First-principles data

When Sc2Rh5GeSi2 (space group P4/mbm) is calculated with r2SCAN meta-GGA, the 3d-projected local density of states at the Fermi level per eV per scandium atom is 0.46, the 4d-projected local density of states at the Fermi level per eV per rhodium atom is 0.35, the 4s-projected local density of states at the Fermi level per eV per germanium atom is 0.058, the 4p-projected local density of states at the Fermi level per eV per germanium atom is 0.23 and the 3p-projected local density of states at the Fermi level per eV per silicon atom is 0.14.
When IrZnAsO6 (space group P-31c, no. 163) is calculated with r2SCAN meta-GGA, the 3d-projected local density of states at the Fermi level per eV per zinc atom is 0.005, the 5d-projected local density of states at the Fermi level per eV per iridium atom is 0.40, the 4s-projected local density of states at the Fermi level per eV per arsenic atom is 0.013, the 4p-projected local density of states at the Fermi level per eV per arsenic atom is 0.006 and the 2p-projected local density of states at the Fermi level per eV per oxygen atom is 0.062.